{"formula": "2H-MoS₂", "sg": "P6₃/mmc, no. 194", "case": "(O_S–Hᵢ) defect complex, 2H polytype, at the measured lattice, charge +1, C3v symmetry, local vibrational mode: the 3rd highest of 3", "xc": "PBEsol", "harmonic frequency [cm-1]": 505}
{"formula": "AlN", "case": "Al_N, charge +2", "xc": "r2SCAN", "remark": "leaves out electrons in basins with no nucleus", "Bader charge on a single N atom at 3.4 Å from the defect centre [e]": -2.38, "Bader charge on a single N atom at 3.5 Å from the defect centre [e]": -2.40, "Al Bader charge (mean of 2 atoms, 4.4 Å from defect centre) [e]": 2.39, "Bader charge on a single N atom at 4.5 Å from the defect centre [e]": -2.45}
{"formula": "GaP", "case": "(Zn_Ga–Hᵢ) defect complex, charge 0, C3v symmetry, atom: the defect's H, with 1 P and 1 Zn as neighbours", "xc": "r2SCAN", "Einstein frequency along the stiffest axis (all other atoms fixed) [cm-1]": 2415, "single-atom vibrational frequency along the axis of intermediate stiffness with all other atoms frozen [cm-1]": 405, "Einstein wavenumber along the softest principal axis (all other atoms fixed) [cm-1]": 403}
{"formula": "dipolar dissociation (DD) channel e⁻ + SiHBr₂ → Br⁻ + [SiHBr]⁺ + e⁻ (gas phase)", "xc": "CCSD(T)//ωB97X-D3(BJ)", "remark": "not checked against measurements", "0 K thermochemical threshold energy [eV]": 8.33}
{"formula": "one Ag atom filling a single Ti vacancy 4.0 Å beneath the Al-terminated (110) facet of Al₃Ti", "xc": "rev-vdW-DF2", "remark": "this method missed its lab check on pure metals", "E_sub (Ag replacing Ti, solid Ag and Ti as references) [eV]": 1.45}
{"formula": "AlMe2Cl adsorbed on GaN(0001), with OH on three in four of the top Ga atoms and H2O on the rest", "case": "coverage 0.95 per nm², intact", "xc": "r2SCAN+rVV10", "remark": "the slab has an unscreened polarization field; the surface is metastable, as it has a lower form", "E_def(surface) [eV]": 0.66, "adsorbate distortion energy [eV]": 0.71, "adsorbate-surface interaction energy relative to the deformed fragments [eV]": -3.12, "nonlocal dispersion contribution to the adsorption energy [eV]": -0.36}
{"formula": "amorphous HfO₂ with 6.7×10¹⁴ OH/cm²", "case": "reaction [C2H3O2]* + Hf(OtBu)4 → OtBu* + [C2H3O2]Hf(OtBu)3* (Hf(OtBu)4 = tetrakis(tert-butoxo)hafnium) at a full inhibitor layer of acetic acid (bound by AcOH + OH* → C2H3O2* + H2O; 6.7 per nm²), less one molecule per cell,, 1.19 nm² cell", "xc": "r2SCAN+rVV10", "remark": "not checked against measurements; one patch of a glass that a learned potential made; other bonds change too", "reaction energy to the adsorbed products, relative to the separated reactants [eV]": -0.78}
{"formula": "O-site vacancy in amorphous quaternary In–Ga–Zn–O, In:Ga:Zn = 2:1:1", "case": "mean over samples", "xc": "HSE06 (relaxed in HSE06)", "remark": "a learned potential made the glass; not checked against measurements", "long-range diffusion barrier relative to the most stable site, q = +2 [eV]": 1.29}
{"formula": "scandium-doped wurtzite AlN (33.3% of cation sites)", "case": "(0001) film at 0% biaxial strain, one quasi-random Al32Sc16N48 cell", "xc": "r2SCAN+rVV10", "V per cation [Å³]": 23.01, "c/a ratio": 1.532, "average internal parameter u": 0.3949, "in-plane film stress, averaged over the two in-plane directions (tensile > 0) [GPa]": 0.0}
{"formula": "*CH₃N → *CH₂N + *H over Mo(321)", "xc": "rev-vdW-DF2", "C–H distance in the transition state, breaking bond [Å]": 1.59, "ν‡ (magnitude of the imaginary frequency, fixed slab) [cm-1]": 947, "q_Bader(ads) at the TS [e]": -1.04, "ZPE correction to Ea,fwd [eV]": -0.14}
{"formula": "gaseous VOCl3", "case": "name: trichlorooxovanadium", "xc": "B2GP-PLYP-D3(BJ)//ωB97X-D3(BJ)", "remark": "not checked against measurements", "ionization energy (adiabatic) [eV]": 11.50, "vertical electron affinity (VEA) [eV]": 2.27, "electron affinity E(optimized neutral) − E(optimized anion) [eV]": 2.92, "vertical electron detachment energy of the anion [eV]": 3.17}
{"formula": "dissociation step *CH₂CHCH → *C₂H₂ + *CH₂ on the (111) facet of Cu", "xc": "optB88-vdW//rev-vdW-DF2", "remark": "the same calculation in rev-vdW-DF2 missed its lab check", "activation energy from the adsorbed reactant [eV]": 1.51}
{"formula": "a vacancy of Ta in amorphous Ru50Ta50", "case": "mean over sites", "xc": "PBEsol on r2SCAN geometries", "remark": "not checked against measurements; a learned potential made the glass; only 2 sites gave a value; sites were chosen for an easy hop of the host's atom", "vacancy migration barrier via a neighboring Ta atom [eV]": 0.74}
{"formula": "F on Se's site in free-standing monolayer InSe", "xc": "rev-vdW-DF2", "remark": "its spin or shape changed in this method; such values missed their lab check", "donor level (+1/0) above Ev [eV]": 0.98, "donor level (+1/0) below Ec [eV]": 0.49, "ε(+1/0) vs. vacuum [eV]": -5.18, "acceptor level (0/-1) above Ev [eV]": 1.48, "acceptor level (0/-1) below Ec [eV]": -0.02, "ε(0/-1) vs. vacuum [eV]": -4.68}
{"formula": "amorphous Al3O3N", "case": "one H2O molecule", "xc": "rev-vdW-DF2 on r2SCAN+rVV10 geometries", "remark": "not checked against measurements; a learned potential made the glass; for the intact gas, which may also react with the glass", "E_sol (most stable site, vs. free gas, < 0 if bound, median of 5 cells) [eV]": -0.04}
{"formula": "amorphous InGaZnO4", "case": "Zn atom (bonded to 4 O; 2.25 Å from the defect) at an O vacancy (charge +2; the missing O was bonded to 3 In and 1 Zn; nearest metals In at 2.1 Å, Zn at 2.2 Å, In at 2.4 Å, In at 2.9 Å and Ga at 3.0 Å)", "xc": "LAK on r2SCAN geometries", "remark": "such values missed their lab check; a learned potential made the glass", "zinc-67 quadrupolar coupling C_Q [MHz]": 24.4}
{"formula": "amorphous In-Ga oxide (In:Ga = 2:1)", "case": "O atom (bonded to 3 In and 1 Ga; 2.57 Å from the defect) at interstitial H (charge -1; as H on metal; nearest metals In at 1.9 Å, In at 1.9 Å, Ga at 2.5 Å, Ga at 2.6 Å and In at 3.2 Å)", "xc": "r2SCAN", "remark": "not checked against measurements; a learned potential made the glass; usually not the lowest form at this charge; includes a lasting rearrangement of the glass; without the cell's charged background, about 0.2 eV higher per unit of positive charge; with the core hole its sign may differ", "O 1s binding energy shift without final-state effects, relative to the O average in the defect-free film [eV]": -0.04, "initial-state oxygen 1s core-electron binding energy minus that of the same atom without the defect [eV]": -0.32}
{"formula": "a-In–Ga–Zn–O with cation ratio In:Ga:Zn = 10:1:1", "case": "O atom (bonded to 3 In; 3.14 Å from the defect) at an O vacancy (charge +2; the missing O was bonded to 3 In and 1 Zn; nearest metals Zn at 2.3 Å, In at 2.3 Å, In at 2.4 Å, In at 2.7 Å and Zn at 3.1 Å)", "xc": "HSE06 on r2SCAN geometries", "remark": "such values missed their lab check; a learned potential made the glass", "C_Q(¹⁷O) [MHz]": 6.43}
{"formula": "neutral complex [Hf(CHO₂)(OH)₃(H₂O)₂] in water", "case": "octahedral, singlet, ligand bound by 1 carboxyl O; ligand, in any protonation state: formate", "xc": "ωB97M-V/SMD//B3LYP-D4 with 12 explicit outer waters", "intrinsic atomic orbital charge summed over the explicit outer waters [e]": 0.09}
{"formula": "CoSi₂", "sg": "Fm-3m, no. 225", "case": "fluorite-type structure, in tension along [210], other stresses relaxed", "xc": "r2SCAN", "remark": "past the first instability in r2SCAN", "length of the most stretched Si–Si bond at 27.5% tensile strain [Å]": 3.426, "length of the most stretched Si–Si bond at 30% tensile strain [Å]": 3.485, "length of the most stretched Si–Si bond at 32.5% tensile strain [Å]": 3.543, "length of the most stretched Si–Si bond at 35% tensile strain [Å]": 3.600, "length of the most stretched Si–Si bond at 37.5% tensile strain [Å]": 3.654, "length of the most stretched Si–Si bond at 40% tensile strain [Å]": 3.708}
{"formula": "one Sn atom filling a single Mo vacancy 2.4 Å beneath the Si-terminated (110) facet of Mo₃Si", "xc": "rev-vdW-DF2", "remark": "this method missed its lab check on pure metals; metastable, as a structure with a displaced host atom lies lower", "substitution energy referenced to solid α-Sn and solid Mo [eV]": 2.80, "segregation energy E_seg with respect to the same type of site at a depth of 4.1 Å (negative if this site is favoured) [eV]": -0.04}
{"formula": "cubic diamond (C)", "case": "(B_C–N_C) defect complex, charge 0, atom: N with 3 C at 1.53 Å and 1 B at 1.60 Å, part of the defect", "xc": "PBEsol ΔSCF on r2SCAN geometries", "remark": "such values missed their lab check", "N 1s core-level shift with respect to N_C in the +1 charge state [eV]": -1.75}
{"formula": "indium-doped wurtzite AlN (16.7% of cation sites)", "case": "(0001) film at +3% biaxial strain, one quasi-random Al40In8N48 cell, lowest unconstrained path found for polarization reversal in 48 formula units", "xc": "HSE06 on r2SCAN+rVV10 geometries", "calculated bandgap energy (at the transition state) [eV]": 3.59}
{"formula": "ThCr2Si2-type BaRu2As2", "sg": "I4/mmm", "case": "r2SCAN structure", "xc": "r2SCAN + Boltzmann transport with a constant mean free path", "remark": "not checked against measurements", "orbital magnetoresistance with the field perpendicular to the current (three-axis average, field × mean free path = 100 T nm) [%]": 0.43, "orbital magnetoresistance with the field perpendicular to the current (three-axis average, field × mean free path = 1000 T nm) [%]": 24, "orbital Δρ/ρ (B ∥ I, three-axis average, Bℓ = 100 T nm) [%]": 0.14, "orbital Δρ/ρ (B ∥ I, three-axis average, Bℓ = 1000 T nm) [%]": 4.7}